At the r²SCAN+U level, the (210) elpasolite Rb2NaFeF6 surface shows a surface energy σ of 0.53 J/m2.

At the r2SCAN level, Ga5As3Te3 (Pc, no. 7) shows a computed energy gap of 0.22 eV.

According to r2SCAN, Hf2Ir3Si4 (hafnium iridium silicide) (Cmce, no. 64) has a Wulff shape elongation of 1.03, a flatness of the equilibrium crystal habit of 1.04, a fractional area of the dominant set of symmetry-equivalent faces on the Wulff polyhedron of 33 %, an average surface energy of the equilibrium crystal shape of 1.892 J/m2, a formation energy at a particle size of 5 nm of -0.691 eV atom⁻¹ and a sphericity of the equilibrium crystal shape of 0.95.

According to r2SCAN, Mn31MoN32 (manganese molybdenum nitride) (I4/mmm, no. 139) has a total magnetic moment per atom of 0.03 μB/atom.

According to r2SCAN, hafnium oxide (Pbcn, no. 60) has an EST (hole) of 0.71 eV, a self-trapped hole (STH) level above Ev of 1.93 eV and a STH level depth on oxygen of 1.93 eV.

According to HSE06, Ca4MnO6 (R-3c) has a computed energy gap of 4.21 eV.

According to HSE06, Ga3O3N (Imm2, no. 44) has a computed minimum direct energy gap of 2.42 eV and a bandgap calculated with spin–orbit coupling (SOC) of 2.42 eV.

According to r2SCAN, the (11-22) Ti5Si3B surface (P6_3/mcm, no. 193) has a surface energy σ of 2.27 J/m2.